r2SCAN+rVV10 run on originally adsorbate-free NiSi(010) (space group setting Pnma, shortest cell edge b) after an uptake of 0.9 N atoms/nm², 1.13 nm² supercell (remark: a rebuilt layer, which a real surface needn't reach; the starting surface has a lower form) finished: mean Bader charge before the modification (surface Si bonded to 1 N of the added atoms) = 0.30 e, mean Bader charge after the modification (surface Si bonded to 1 N of the added atoms) = 1.16 e, mean length of the intact back bonds to Ni before the modification (surface Si bonded to 1 N of the added atoms) = 2.386 Å, mean length of the intact back bonds to Ni after the modification (surface Si bonded to 1 N of the added atoms) = 2.376 Å
r2SCAN+rVV10 run on GaN(0001) at 3 F per 4 top-layer Ga, in which 3.8 N atoms per nm² have each been replaced by 3 F, 1.05 nm² supercell (remark: a rebuilt layer, which a real surface needn't reach; the polar slab has an unscreened field) finished: mean Bader charge before the modification (surface Ga bonded to 1 F of the added atoms) = 1.74 e, mean Bader charge after the modification (surface Ga bonded to 1 F of the added atoms) = 1.84 e, mean length of the intact back bonds to F, N before the modification (surface Ga bonded to 1 F of the added atoms) = 1.979 Å, mean length of the intact back bonds to F, N after the modification (surface Ga bonded to 1 F of the added atoms) = 1.948 Å
r2SCAN+rVV10 run on CoSi₂(111) (Si/Co/Si trilayer termination) + 3.6 N/nm² (adsorbed on the bare surface), 1.10 nm² supercell (remark: a rebuilt layer, which a real surface needn't reach; this coverage is unstable against its neighbours, or a lower structure was missed) finished: mean Bader charge before the modification (surface Si bonded to 1 N of the added atoms) = 0.50 e, mean Bader charge after the modification (surface Si bonded to 1 N of the added atoms) = 0.77 e, mean length of the intact back bonds to Co before the modification (surface Si bonded to 1 N of the added atoms) = 2.293 Å, mean length of the intact back bonds to Co after the modification (surface Si bonded to 1 N of the added atoms) = 2.434 Å
r2SCAN+rVV10 run on gold (100) surface, bare before adsorption, with 5.9 × 10¹⁴ F atoms/cm² adsorbed, 1.34 nm² supercell finished: mean Bader charge before the modification (surface Au bonded to 1 F of the added atoms) = -0.05 e, mean Bader charge after the modification (surface Au bonded to 1 F of the added atoms) = 0.25 e, mean length of the intact back bonds to Au before the modification (surface Au bonded to 1 F of the added atoms) = 2.891 Å, mean length of the intact back bonds to Au after the modification (surface Au bonded to 1 F of the added atoms) = 2.892 Å
r2SCAN+rVV10 run on initially clean α-Al₂O₃(11̄02) surface after adsorption of 8.2 HBr molecules per nm², 1.22 nm² supercell (remark: a rebuilt layer, which a real surface needn't reach) finished: mean Bader charge before the modification (surface Al bonded to 1 Br of the added atoms) = 2.58 e, mean Bader charge after the modification (surface Al bonded to 1 Br of the added atoms) = 2.57 e, mean length of the intact back bonds to O before the modification (surface Al bonded to 1 Br of the added atoms) = 1.869 Å, mean length of the intact back bonds to O after the modification (surface Al bonded to 1 Br of the added atoms) = 1.930 Å
r2SCAN+rVV10 run on clean In₀.₅Ga₀.₅As(110) surface after uptake of 8.2 Cl atoms/nm², 1.46 nm² supercell (remark: a rebuilt layer, which a real surface needn't reach; the alloy is an ordered stand-in) finished: mean Bader charge before the modification (surface Ga bonded to 1 Cl of the added atoms) = 0.67 e, mean Bader charge after the modification (surface Ga bonded to 1 Cl of the added atoms) = 1.01 e, mean length of the intact back bonds to As before the modification (surface Ga bonded to 1 Cl of the added atoms) = 2.428 Å, mean length of the intact back bonds to As after the modification (surface Ga bonded to 1 Cl of the added atoms) = 2.486 Å
r2SCAN+rVV10 run on H-terminated 4H-SiC(0001̄) (one H per top C atom) after adsorption of 2.0 H per nm², 0.98 nm² supercell (remark: a rebuilt layer, which a real surface needn't reach; on the hexagonally stacked one of this polytype's two terraces) finished: mean Bader charge before the modification (surface C bonded to 1 H of the added atoms) = -2.89 e, mean Bader charge after the modification (surface C bonded to 1 H of the added atoms) = -2.17 e, mean length of the intact back bonds to Si before the modification (surface C bonded to 1 H of the added atoms) = 1.884 Å, mean length of the intact back bonds to Si after the modification (surface C bonded to 1 H of the added atoms) = 1.866 Å
r2SCAN+rVV10 run on initially bare Al(100), after adsorbing 12.6 Br per nm², 1.27 nm² cell (remark: a rebuilt layer, which a real surface needn't reach) finished: mean Bader charge before the modification (lifted surface Al bonded to 4 Br of the added atoms) = 0.00 e, mean Bader charge after the modification (lifted surface Al bonded to 4 Br of the added atoms) = 2.37 e
r2SCAN+rVV10 run on mixed H/I-terminated Si(110), made from the one-H-per-top-Si-atom surface by replacing 0.8 H per nm² with I, 1.25 nm² supercell finished: mean Bader charge before the modification (surface Si bonded to 1 I of the added atoms) = 0.67 e, mean Bader charge after the modification (surface Si bonded to 1 I of the added atoms) = 0.25 e, mean length of the intact back bonds to Si before the modification (surface Si bonded to 1 I of the added atoms) = 2.346 Å, mean length of the intact back bonds to Si after the modification (surface Si bonded to 1 I of the added atoms) = 2.344 Å
r2SCAN+rVV10 run on pristine Cu₂O(111) after adsorption of 0.8 HCl/nm², 1.24 nm² supercell (remark: a rebuilt layer, which a real surface needn't reach; its electronic state is in doubt) finished: mean Bader charge before the modification (surface Cu bonded to 1 Cl of the added atoms) = 0.65 e, mean Bader charge after the modification (surface Cu bonded to 1 Cl of the added atoms) = 0.58 e, mean length of the intact back bonds to Cu before the modification (surface Cu bonded to 1 Cl of the added atoms) = 2.875 Å, mean length of the intact back bonds to Cu after the modification (surface Cu bonded to 1 Cl of the added atoms) = 3.242 Å
r2SCAN+rVV10 run on initially bare rutile SnO2(110), after replacing 0.8 O per nm² by S, 1.29 nm² supercell (remark: sensitive to the slab's thickness) finished: mean Bader charge before the modification (surface Sn bonded to 1 S of the added atoms) = 2.57 e, mean Bader charge after the modification (surface Sn bonded to 1 S of the added atoms) = 2.40 e, mean length of the intact back bonds to O before the modification (surface Sn bonded to 1 S of the added atoms) = 2.104 Å, mean length of the intact back bonds to O after the modification (surface Sn bonded to 1 S of the added atoms) = 2.102 Å
r2SCAN+rVV10 run on initially bare α-quartz SiO2(0001), closed by siloxane bridges, after replacing 2.8 O per nm² by S, 1.44 nm² supercell finished: mean Bader charge before the modification (surface Si bonded to 1 S of the added atoms) = 3.36 e, mean Bader charge after the modification (surface Si bonded to 1 S of the added atoms) = 3.23 e, mean length of the intact back bonds to O before the modification (surface Si bonded to 1 S of the added atoms) = 1.611 Å, mean length of the intact back bonds to O after the modification (surface Si bonded to 1 S of the added atoms) = 1.620 Å
r2SCAN+rVV10 run on pristine GaAs(110) after adsorption of 6.7 HCl/nm², 1.35 nm² supercell (remark: a rebuilt layer, which a real surface needn't reach) finished: mean Bader charge before the modification (surface As bonded to 1 H of the added atoms) = -0.76 e, mean Bader charge after the modification (surface As bonded to 1 H of the added atoms) = -0.29 e, mean length of the intact back bonds to Ga before the modification (surface As bonded to 1 H of the added atoms) = 2.454 Å, mean length of the intact back bonds to Ga after the modification (surface As bonded to 1 H of the added atoms) = 2.439 Å
r2SCAN+rVV10 run on HF adsorbed at 0.5 nm⁻² on fluorinated bixbyite Y₂O₃(111) bearing 3.1 bridge-bonded F per nm², 1.94 nm² supercell finished: mean Bader charge before the modification (surface O bonded to 1 H of the added atoms) = -1.46 e, mean Bader charge after the modification (surface O bonded to 1 H of the added atoms) = -1.36 e, mean length of the intact back bonds to Y before the modification (surface O bonded to 1 H of the added atoms) = 2.209 Å, mean length of the intact back bonds to Y after the modification (surface O bonded to 1 H of the added atoms) = 2.444 Å
r2SCAN+rVV10 run on initially bare Ag(111), after adsorbing 10.4 Br per nm², 0.86 nm² cell (remark: a rebuilt layer, which a real surface needn't reach) finished: mean Bader charge before the modification (surface Ag bonded to 2 Br of the added atoms) = -0.02 e, mean Bader charge after the modification (surface Ag bonded to 2 Br of the added atoms) = 0.24 e, mean length of the intact back bonds to Ag before the modification (surface Ag bonded to 2 Br of the added atoms) = 2.881 Å, mean length of the intact back bonds to Ag after the modification (surface Ag bonded to 2 Br of the added atoms) = 2.908 Å
r2SCAN+rVV10 run on 4.9 Cl atoms nm⁻² on initially bare Si₀.₅Ge₀.₅(100) with p(2×2) buckled dimers, 1.23 nm² supercell (remark: one random arrangement of the alloy) finished: mean Bader charge before the modification (surface Ge bonded to 1 Cl of the added atoms) = 0.03 e, mean Bader charge after the modification (surface Ge bonded to 1 Cl of the added atoms) = 0.35 e, mean length of the intact back bonds to Ge, Si before the modification (surface Ge bonded to 1 Cl of the added atoms) = 2.488 Å, mean length of the intact back bonds to Ge, Si after the modification (surface Ge bonded to 1 Cl of the added atoms) = 2.442 Å